Simulation summary

r2SCAN+rVV10//rev-vdW-DF2 run on Mo(CH3NCH2)(N(CH3)2)3 adsorbed on Mo(110) (remark: the same calculation in rev-vdW-DF2 missed its lab check) finished: formation energy (against Mo(s), CH4(g), NH3(g) and H2(g)) = 5.35 eV
RPBE//rev-vdW-DF2 run on Zn(acac) adsorbed on Rh(111), acac: acetylacetonate (remark: the same calculation in rev-vdW-DF2 missed its lab check) finished: formation energy (against Zn(s), CH4(g), H2O(g) and H2(g)) = 6.02 eV
DFT (r2SCAN) run on N_O in a-InGaZnO4 (cooling rate 3 K/ps), at an O site originally bonded to Ga at 1.85 Å, Zn at 1.97 Å, Zn at 2.14 Å, In at 2.21 Å, Fermi level at the conduction band minimum, against ½N2 and ½O2 (remark: a learned potential made the glass; not checked against measurements, and a related check on crystals missed; one site in one model) finished: formation energy (charge -1) = 3.92 eV
RPBE//rev-vdW-DF2 run on CH3CH2CH2 adsorbed on Si-terminated HfSi(210) (axes b < c < a) (remark: the same calculation in rev-vdW-DF2 missed its lab check) finished: formation energy (against CH4(g) and H2(g)) = 2.69 eV